With r²SCAN, we obtain for Al in the Σ5 (001) twist grain boundary of FCC Rh (one solute atom per 0.72 nm²) (remark: not checked against measurements) a free-surface segregation energy from a substitutional site in bulk Rh (negative if bound) (solute at its most stable site on either fracture surface) of -0.16 eV.